Simulation summary

the reaction Si2Cl6* → 2 SiCl3* on Si-terminated C49-TiSi2(021) (axes a < c < b) was studied in rev-vdW-DF2 (remark: not checked against measurements), where its ΔE_rxn (species adsorbed separately) equals -1.22 eV.
Within r2SCAN ΔSCF on r2SCAN+rVV10 geometries, a Cl atom (bonded to Zr; accepting an H bond from O; one of 4 alike) of intact adsorbed ZrCl4 on (101) surface of α-cristobalite SiO₂ with a single-silanol density of 4.9 nm⁻² (coverage 0.61 per nm²) (remark: not checked against measurements) is found to have a Cl 2p3/2 CLS vs. Zr-bonded Cl in gas-phase ZrCl₄ of -1.95 eV, an initial-state term of ΔEB(Cl 2p3/2) relative to Cl attached to Zr in ZrCl₄ gas of -1.21 eV and a Cl 2p3/2 core-level shift minus its initial-state part, relative to Cl bonded to Zr in gas-phase ZrCl₄ of -0.74 eV.
Within PBEsol ΔSCF on HSE06+D3(BJ) geometries, a Si atom (bonded to 4 O at 1.61 to 1.64 Å; 1.9 Å into the amorphous SiO2 from the interface) in a stack of SiO₂ (amorphous) on MoS₂ (monolayer) (remark: atoms' shifts narrowly missed their lab check; one small model of the interface; the frozen core made Si's shifts 12% too large in test molecules) is found to have a Si 2p CLS vs. mean BE inside a-SiO₂ of -0.35 eV, an initial-state component of the silicon 2p chemical shift from the mean peak position inside the amorphous SiO₂ of -0.12 eV and a final-state contribution to the Si 2p core-level shift relative to the mean line inside the amorphous SiO₂ of -0.23 eV.
Within r2SCAN+rVV10, isolated tin atom on a free-standing hexagonal BN monolayer with a quadruple vacancy, formed by removing one B atom and the three atoms bonded to it (remark: this method missed its lab check) is found to have a binding energy at the global-minimum site with respect to the free atom, positive if bound of 1.40 eV, an ETS − E_free atom for penetration through the sheet of 0.27 eV, a lowest-energy-site energy with respect to bulk tin of 1.99 eV, a saddle-point energy for Sn permeation through the sheet, relative to bulk Sn of 3.66 eV, an energy relative to an adatom on the pristine sheet at its deepest site of -0.85 eV and an energy change from an adatom on the pristine sheet to the transition state for crossing the sheet of 0.82 eV.
Within r2SCAN + transition-state theory with r2SCAN vibrations, interstitial Al in Zr4Al3 [P6/mmm] (remark: this method missed its lab check on diffusion in compounds; a lower path may exist) is found to have a log10 Dd ∥ c (defect diffusivity in cm²/s, T = 300 °C) of -11.3.
Within optB88-vdW//r2SCAN+rVV10, the reaction N-H* + MoO2Cl2 → N-MoOCl2(OH)* on AlN(0001), with NH2 on three in four of the top Al atoms and NH3 on the rest (1.00 nm² cell) (remark: r2SCAN+rVV10 missed its lab check on barriers; a higher saddle may lie on the way; includes a surface proton's move; other bonds change too; the polar slab has an unscreened field) is found to have an Ea from the adsorbed state of 0.40 eV.
Within PBEsol on r2SCAN geometries, Ta interstitial in a-Ti₃₇Al₂₇C₃₆ (relaxed from the largest voids, mean over sites) (remark: not checked against measurements; a learned potential made the glass) is found to have a heat of solution relative to bulk Ta of -0.14 eV.
the CO⁺ + W(C₆H₆)(CO)₂ + 2e⁻ fragmentation channel of gas-phase W(C₆H₆)(CO)₃ under electron impact was studied in ωB97M-V//ωB97X-D3(BJ) (remark: not checked against measurements), where its Eth (thermochemical, 0 K) equals 16.69 eV.
Within r2SCAN+rVV10//rev-vdW-DF2, MoO on β-Mo₂N(001) with both Mo and N atoms in the terminating layer (remark: the same calculation in rev-vdW-DF2 missed its lab check) is found to have a ΔEf (vs. Mo(s), H₂O(g), H₂(g)) of 0.46 eV.
An In atom (neighbours O at 2.08, 2.17, 2.35 and 2.48 Å; nearest metal Ga at 2.97 Å; 1.99 Å from the defect) with the most spin in its sphere at an O vacancy holding one H (charge 0; as H on metal; the missing O was bonded to 1 In, 1 Ga and 1 Zn; nearest metals Ga at 1.8 Å, In at 2.0 Å, Zn at 2.5 Å, Zn at 2.8 Å and Ga at 3.6 Å) in amorphous-phase InGaZnO₄ was studied in LAK on r2SCAN geometries (remark: not checked against measurements; a learned potential made the glass; it may ionize in a larger cell; the isotropic part lacks core polarization; this form is never the stable one in HSE06), where its isotropic hyperfine interaction with the indium-115 nucleus equals 6016 MHz, its A_min(¹¹⁵In) (hyperfine principal value of smallest magnitude) equals 5927 MHz, its ¹¹⁵In A-tensor principal value (middle by absolute value) equals 5931 MHz and its principal value of A(¹¹⁵In) with the largest magnitude equals 6191 MHz.
Within DD-r2SCAN + one-dimensional multiphonon theory with HSE06 coupling, a Rh interstitial defect in m-HfO₂ (net spin 1 μB at charge +4 and 0 μB at charge +3) (remark: an unsure charge correction; the host also self-traps holes; the repulsion is overstated; such values missed their lab check badly, and real capture can be far faster) is found to have a σp (direct multiphonon, 300 K, q = +3) of 6e-22 cm².
Within harmonic transition-state theory on rev-vdW-DF2, the reaction HCOOH* → CHOH* + O* on Rh(211) precovered with 1.7 hfac per nm² (1.78 nm² cell, hfac: hexafluoroacetylacetonate) (remark: this method missed its lab check on clean surfaces' barriers; the search may have missed a lower arrangement of the layer) is found to have a log10 of the forward rate constant in s⁻¹ at 200 °C of 0.7, a log10 of the forward rate constant in s⁻¹ at 300 °C of 2.7, a log10 of the forward rate constant in s⁻¹ at 400 °C of 4.1 and a log10 of the reverse rate coefficient in s⁻¹ per surface site at 300 °C, for unit coverages of the reacting species of 3.3.